DFT results

[r2SCAN+rVV10] α-cristobalite SiO2(101) surface with 4.9 single silanol groups per nm², band of the Ta-O stretch of OH bonded to Ta (one mode per cell) at the reacting site after the step Ta-O-H* + HfCl4 → Ta-O-HfCl3* + HCl (earlier: TaCl5 binds at O-H and loses Cl as HCl, then H2O replaces the grafted group's Cl with OH, releasing HCl (four times)), 1.6 nm² supercell (remark: the product may have lower forms): mean length of the stretching bonds = 1.867 Å, Cartesian force constant between the bond's two atoms (along the bond) = 29.0 eV/Å²